Simulation summary

Calculations on spinel Fe₂GeO₄ with Boltzmann equation in r²SCAN+U yield a relative contribution of phonon coherences to the lattice thermal conductivity at 300 K (BTE, r2SCAN+U) of 4.44 % and a r2SCAN+U average phonon linewidth-to-frequency ratio at 300 K of 1.7 %.
Calculations on BaGa₂O₉P₂ (C2) with Boltzmann equation in r²SCAN+U yield a relative contribution of phonon coherences to the lattice thermal conductivity at 300 K (BTE, r2SCAN+U) of 15.17 %, a ratio of maximum to minimum directional lattice thermal conductivity at 300 K from the Boltzmann transport equation with r2SCAN+U of 3.59, a smallest principal value of the lattice thermal conductivity tensor at 300 K from the Boltzmann transport equation with r²SCAN+U of 0.94 W/mK, a r2SCAN+U BTE mode-averaged phonon linewidth normalized by frequency at 300 K of 3.29 % and an average lattice thermal conductivity at 300 K (r2SCAN+U) of 2.15 W/mK.
Calculations on Li5Cu6(P2O7)4 (P-1) with Boltzmann equation in r²SCAN+U yield a relative contribution of phonon coherences to the lattice thermal conductivity at 300 K (BTE, r2SCAN+U) of 41.17 % and a r2SCAN+U BTE mode-averaged phonon linewidth normalized by frequency at 300 K of 4.89 %.
Calculations on inverse spinel Fe₂NiO₄ (Imma) with Boltzmann equation in r²SCAN+U yield a relative contribution of phonon coherences to the lattice thermal conductivity at 300 K (BTE, r2SCAN+U) of 1.59 % and a r2SCAN+U BTE mode-averaged phonon linewidth normalized by frequency at 300 K of 1.15 %.
With Boltzmann equation in r²SCAN+U, we obtain for delafossite CrCuO₂ a relative contribution of phonon coherences to the lattice thermal conductivity at 300 K (BTE, r2SCAN+U) of 0.00 % and a r2SCAN+U average phonon linewidth-to-frequency ratio at 300 K of 0.9 %.
Calculations on NiBaTeO₆ (P312) with Boltzmann equation in r²SCAN+U yield a relative contribution of phonon coherences to the lattice thermal conductivity at 300 K (BTE, r2SCAN+U) of 1.13 %, a maximum-to-minimum directional phonon thermal conductivity ratio at 300 K from r²SCAN+U of 2.07, a smallest eigenvalue of the κ_lat tensor (r2SCAN+U, T = 300 K) of 5.27 W/mK, a r2SCAN+U average phonon linewidth-to-frequency ratio at 300 K of 0.8 % and a r2SCAN+U BTE lattice thermal conductivity κ_lat at 300 K, averaged over x, y and z of 9.02 W/mK.
With Boltzmann equation in r²SCAN+U, we obtain for V₂AlBa₂F₁₁ (P3₂) a relative contribution of phonon coherences to the lattice thermal conductivity at 300 K (BTE, r2SCAN+U) of 64.23 % and a r2SCAN+U average phonon linewidth-to-frequency ratio at 300 K of 5.2 %.
With Boltzmann equation in r²SCAN+U, we obtain for rutile MnF₂ a relative contribution of phonon coherences to the lattice thermal conductivity at 300 K (BTE, r2SCAN+U) of 4.96 % and a r2SCAN+U average phonon linewidth-to-frequency ratio at 300 K of 3.3 %.
Calculations on MnCa₃O₄ (C2/m) with Boltzmann equation in r²SCAN+U yield a relative contribution of phonon coherences to the lattice thermal conductivity at 300 K (BTE, r2SCAN+U) of 9.46 % and a r2SCAN+U BTE mode-averaged phonon linewidth normalized by frequency at 300 K of 4.27 %.
Calculations on MnGeO3 (C2/c) with Boltzmann equation in r²SCAN+U yield a relative contribution of phonon coherences to the lattice thermal conductivity at 300 K (BTE, r2SCAN+U) of 8.54 % and a r2SCAN+U BTE mode-averaged phonon linewidth normalized by frequency at 300 K of 2.03 %.
With Boltzmann equation in r²SCAN+U, we obtain for 3R-FeCuO₂ a relative contribution of phonon coherences to the lattice thermal conductivity at 300 K (BTE, r2SCAN+U) of 1.00 % and a r2SCAN+U BTE mode-averaged phonon linewidth normalized by frequency at 300 K of 1.90 %.
Calculations on Cu₅O₁₀As₂ (P-1) with Boltzmann equation in r²SCAN+U yield a relative contribution of phonon coherences to the lattice thermal conductivity at 300 K (BTE, r2SCAN+U) of 18.00 % and a r2SCAN+U average phonon linewidth-to-frequency ratio at 300 K of 4.0 %.